Computed values

Task: estimate the r2SCAN result for a single interstitial Pd atom in a-Ta₅₀Si₂₀N₃₀ (relaxation started from the biggest holes in the network, averaged over sites) (remark: a learned potential made the glass).
Answer: Pd Bader charge at the local minimum -1.07 e, Pd Bader volume at the local minimum 19.0 Å^3, μ(Pd) at the equilibrium site 0.0 μB and d_NN of Pd at its relaxed site 2.35 Å

Task: estimate the r2SCAN result for Pd on Ti's site at the stacking fault on (001) in TiSi2 (Fddd) (with a shift of 1/4[110], axes b < a < c).
Answer: Bader charge on Pd at the site closest to the fault plane -0.60 e, d_min(Pd–X) at the site nearest the fault plane, X = any neighboring atom 2.59 Å, Bader charge of Pd far from the fault -0.60 e, shortest bond length of Pd in the bulk-like region away from the fault 2.572 Å and defect relaxation volume away from the fault, in the bulk-like region -0.4 Å^3

Q: What does r2SCAN give for Pd hopping between interstitial positions in cubic TiN (Fm3̄m)?
A: The q_Bader(Pd) at the transition state is -0.01 e, the m_Pd at the TS is 0.0 μB, the relaxation volume at the saddle point is 25.4 Å^3, the closest Pd-N contact in the saddle-point configuration is 1.92 Å and the closest Pd-Ti contact in the saddle-point configuration is 2.15 Å.

Q: What does r²SCAN+rVV10 give for one Pd atom on free-standing monolayer h-BN with a single B vacancy, at 6% biaxial tension (where it lands)?
A: The Bader charge of Pd is 0.82 e, the site-projected moment of Pd (Hirshfeld scheme) is 0.50 μB, the total magnetic moment is 1 μB and the nearest-neighbour Pd–N distance is 1.93 Å.

Q: What does r2SCAN give for Pd at the Al position (Pd(Al)) in cubic Al₃Sc (Pm3̄m)?
A: The Bader charge on Pd is -1.84 e, the local magnetic moment on Pd is 0.0 μB, the defect relaxation volume is -1.2 Å^3, the shortest Pd-Al interatomic distance is 2.80 Å and the shortest Pd-Sc interatomic distance is 2.95 Å.

Task: estimate the r2SCAN result for Pd at the Si position (Pd(Si)) in orthorhombic NiSi (Pnma).
Answer: Bader charge on Pd -0.40 e, local magnetic moment on Pd 0.0 μB, defect relaxation volume 3.4 Å^3, shortest Pd-Ni interatomic distance 2.49 Å and shortest Pd-Si interatomic distance 2.50 Å

Q: What does r²SCAN+rVV10 give for Pd adatom on a free-standing 1H-MoS₂ monolayer with a nearest-neighbour S divacancy in the top layer (adsorbed from below)?
A: The Bader charge of Pd is 0.24 e, the site-projected moment of Pd (Hirshfeld scheme) is 0.00 μB, the total magnetic moment is 0 μB, the nearest-neighbour Pd–S distance is 2.31 Å and the nearest-neighbour Pd–Mo distance is 2.77 Å.

Q: What does r2SCAN give for Pd at the Ti position (Pd(Ti)) in tetragonal TiAl₃ (I4/mmm)?
A: The Bader charge on Pd is -1.74 e, the local magnetic moment on Pd is 0.0 μB, the defect relaxation volume is -2.0 Å^3 and the shortest Pd-Al interatomic distance is 2.66 Å.